In2SeS (R3m), sheet, 3 layers; LDA (remark: doubtful); electron affinity 5.40 eV
GaAlLi2O4 (C222_1, No. 20); LDA (remark: doubtful: it includes the strain energy of another functional's geometry); energy of formation -2.58 eV per atom
cubic strontium fluoride (Fm-3m, No. 225), Y at the Sr position, 1 in 8; LDA; computed widest gap near the Fermi level 6.342 eV; computed gap between filled and empty levels 0.000 eV
Ni2Si (Pnma), (100) surface, 4.9 Å film; GGA-PBEsol; mean distance to the nearest neighbour 2.284 Å; distance between the film's outermost nuclei 4.019 Å; shortest distance between two atoms 2.235 Å
SbNbS4 (P2/m, No. 10), ultrathin sheet, 1 layer; r²SCAN+D3(BJ)-ATM+SOC; density of states within about 0.2 eV of the Fermi level 0.181 states/eV per atom
L12 TiZn3 (Pm-3m), (111) surface, 6.7 Å film; PET-OMat-S (machine-learned potential); surface energy 1.36 J/m²
fluorite-type CoSi2 (Fm-3m), (111) surface, 6.2 Å film; GGA-PBE; density of states within about 0.2 eV of the Fermi level 0.569 states/eV per atom
HgCd4MgSeS5 (Cm, No. 8); LAK; hole mass (harmonic mean over directions) 0.494 m_e